First-principles data

According to r²SCAN, an O atom (bonded to 1 In, 1 Ga and 1 Zn; 3.39 Å from the defect) at interstitial H (charge +1; as a hydroxyl; nearest metals Ga at 2.3 Å, In at 2.5 Å, In at 2.8 Å, In at 3.1 Å and Zn at 3.2 Å) in melt-quenched amorphous InGaZnO₄ (quench rate 3 K/ps) (remark: such values missed their lab check; a learned potential made the glass) has a ¹⁷O C_Q of -4.70 MHz and an EFG asymmetry parameter η of 0.71.